Calculated properties

Compound; Symmetry; System; Method; Result; measured
Ni9Zn2Ga6Al; P6/mmm; -; DFT (r2SCAN); "density 7.36 g/cm³; energy above competing phases 67 meV/atom; cohesive energy 3.96 eV/atom; states at Fermi level 0.38 per eV per atom"; -
WPt3; C2/m, no. 12; -; DFT (r2SCAN); "density 20.96 g/cm³; energy above competing phases -5 meV/atom; cohesive energy 6.56 eV/atom; states at Fermi level 0.45 per eV per atom"; -
Hf2TlH; P4/nmm, no. 129; -; DFT (r2SCAN); "density 12.82 g/cm³; energy above competing phases 83 meV/atom; cohesive energy 4.44 eV/atom; states at Fermi level 0.45 per eV per atom"; -
Mg2NiZn2Ge; C2/m, no. 12; -; hybrid DFT (HSE06); "density 5.49 g/cm³; energy above competing phases 88 meV/atom"; -
PbSn2O6; P42/mnm; -; DFT (r2SCAN); "density 7.85 g/cm³; energy above competing phases 9 meV/atom; cohesive energy 4.49 eV/atom"; -
GeSe2; P42/nmc, no. 137; -; r2SCAN+rVV10; "density 4.89 g/cm³; energy above competing phases 27 meV/atom; cohesive energy 3.43 eV/atom"; "GeSe2 (orthorhombic): density = 4.345 g/cm³; GeSe2 (phase not stated): cohesive energy = 3.14 eV per atom (heats of formation)"
TiTaWGa; P4/nmm, no. 129; -; DFT (r2SCAN); "density 12.20 g/cm³; energy above competing phases 188 meV/atom; cohesive energy 6.01 eV/atom; states at Fermi level 0.58 per eV per atom"; -
NaLaTe2; R-3m, no. 166; -; r2SCAN+rVV10; "density 5.07 g/cm³; energy above competing phases -37 meV/atom; cohesive energy 4.24 eV/atom"; -
CrRu12Ge10As; P3; -; r2SCANh; "density 10.12 g/cm³; energy above competing phases 72 meV/atom"; -
Cs2CdSnO4; I-4, no. 82; -; DFT (r2SCAN); "density 5.50 g/cm³; cohesive energy 3.71 eV/atom"; -
MnW16ReS36; Pm, no. 6; -; r2SCAN+rVV10; "density 7.38 g/cm³; energy above competing phases 35 meV/atom; cohesive energy 5.61 eV/atom"; -
Li3Pt(OH)S2; Immm, no. 71; -; DFT (r2SCAN); "density 3.69 g/cm³; energy above competing phases 99 meV/atom; cohesive energy 3.91 eV/atom"; -
MgTiGe3O9; R-3, no. 148; -; DFT (r2SCAN); "density 5.35 g/cm³; energy above competing phases 50 meV/atom; cohesive energy 5.40 eV/atom"; -
TaWGaB2; Pmmn, no. 59; -; DFT (r2SCAN); "density 13.23 g/cm³; energy above competing phases 72 meV/atom; cohesive energy 6.68 eV/atom; states at Fermi level 0.20 per eV per atom"; -
KSc21B24Sb6O2N4; P-62m; -; DFT (PBEsol); "density 4.44 g/cm³; energy above competing phases 44 meV/atom; states at Fermi level 0.34 per eV per atom"; -
TmTi30C31; R-3, no. 148; -; DFT (r2SCAN); "density 5.15 g/cm³; energy above competing phases 26 meV/atom; states at Fermi level 0.13 per eV per atom"; -
Ti2CoBeAl2; Cmcm, no. 63; -; DFT (r2SCAN); "density 4.45 g/cm³; energy above competing phases 72 meV/atom; cohesive energy 4.56 eV/atom; states at Fermi level 0.67 per eV per atom"; -
NbN; P-62m, no. 189; -; DFT (r2SCAN); "density 7.74 g/cm³; energy above competing phases -101 meV/atom; cohesive energy 6.93 eV/atom; states at Fermi level 0.12 per eV per atom"; "NbN (fcc, Fm-3m): density = 8.47 g/cm³; NbN (phase not stated): cohesive energy = 347 kcal/mol"
LiAl7As6S2; Pmc21, no. 26; -; r2SCAN+rVV10; "density 3.34 g/cm³; energy above competing phases 20 meV/atom; cohesive energy 4.08 eV/atom"; -
Zr3Ru2Sn2; I4/mmm, no. 139; spin polarisation off; DFT (r2SCAN); "density 8.23 g/cm³; cohesive energy 5.58 eV/atom; states at Fermi level 0.738 per eV per atom"; -
ZrTa2S7; P21/m; -; r2SCAN+rVV10; "density 5.46 g/cm³; energy above competing phases 35 meV/atom; cohesive energy 5.69 eV/atom; states at Fermi level 0.10 per eV per atom"; -
HgZn3Te4; Pmn21; -; r2SCAN+rVV10; "density 6.36 g/cm³; energy above competing phases 9 meV/atom; cohesive energy 2.41 eV/atom"; -
Ag15CuCd8Ge8Se32; P1, no. 1; -; HSEsol; "density 5.79 g/cm³; energy above competing phases 32 meV/atom"; -
Ti3SiN2; P63/mmc, no. 194; -; DFT (r2SCAN); "density 4.89 g/cm³; energy above competing phases 42 meV/atom; cohesive energy 6.23 eV/atom; states at Fermi level 0.39 per eV per atom"; -